DFT (PBEsol) run on Nb2LuLaS8 (space group I-4) (remark: doubtful: the cell and its end members may not have kept one structure) finished: ΔE_mix vs. I41/a LaNbS4 and I41/a LuNbS4 = 8.708 meV atom⁻¹